First-principles data

## fluorinated bixbyite In2O3(111), with 3.4 F per nm², ligand transfer F* + SOCl2 → Cl* + SOFCl, which hands Cl to a top In atom (originally bonded to 3 O and 3 F), 1.78 nm² cell
r2SCAN+rVV10 results
Bader atomic charge of the reacting indium atom in the transition-state structure: 1.96 e
Bader atomic charge of the reacting fluorine atom in the transition-state structure: -0.65 e
Bader atomic charge of the reacting sulfur atom in the transition-state structure: 1.98 e
Bader atomic charge of the reacting chlorine atom in the transition-state structure: -0.54 e